hexagonal SrAg2Ga3 [P6/mmm, hexagonal] was studied in DFT (r2SCAN), where its heat of formation equals -0.29 eV per atom.
SeO2 [Pmc21] was studied in DSH, where its computed VBM–CBM gap equals 6.48 eV.
tetragonal TiVNi2Si4 [P4/mmm, tetragonal] (P4/mmm ordering, 33% unlike pairs) was studied in DFT-PBEsol, where its magnetic moment equals 0.09 μB/atom.
Within HSE06+D3(BJ), trigonal Re3S4Te2 [P3m1, trigonal] is found to have an average DOS within approximately ±0.2 eV of the Fermi level of 0.406 states/eV per atom.